Computed values

Crystal  Space group  Case  Functional  Result
trigonal Au3FrS2  P-3m1, No. 164  -  r2SCAN  average electron effective mass 0.37 mₑ
MgSiO3  C2/m  -  PBEsol  average electron effective mass 0.42 mₑ
tetragonal CdMg2SeTe2  I-4m2, No. 119  -  HSEsol  calculated Eg^dir 2.189 eV
TaPd2  I4/mmm  -  PET-OMAD-S (machine-learned potential)  enthalpy of formation -0.48 eV/atom
orthorhombic Br2Cl2Cs2Pt  Pmm2, No. 25  -  rev-vdW-DF2  K0 12 GPa
CuZnAs  P63mc  +2.4% biaxial strain in the (11-20) plane, other dimensions held  r2SCAN  lowest zone-centre optic mode frequency (negative when imaginary) 40.15 cm^-1
Hg3Zn3SeTe5  P3m1  -  PBEsol  lowest zone-centre optic mode frequency (negative when imaginary) 16.72 cm^-1; average κL at 300 K 0.813 W/m-K; basal-plane (⊥ c) lattice thermal conductivity at T = 300 K 0.986 W/m-K; average lattice thermal conductivity of the isotopically pure crystal at 300 K 0.820 W/m-K
triclinic AsS2Sc  P1, No. 1  -  r2SCAN  enthalpy of formation -1.39 eV/atom
cubic Co4Ge3SiV4  P-43m, No. 215  P = 8 GPa  GW (G0W0@PBEsol)  calculated band gap 1.03 eV
Pb4CdSTe4  R-3m  at 8 GPa  CAM-B3LYP  calculated band gap 2.62 eV
orthorhombic O6PbSn2Sr  Imm2, No. 44  -  SevenNet-0+D3(BJ) (machine-learned potential)  lowest zone-centre optic mode frequency (negative when imaginary) 54.87 cm^-1
orthorhombic HfSe4Sr2  Pbam, No. 55  -  HSE06  calculated band gap 1.87 eV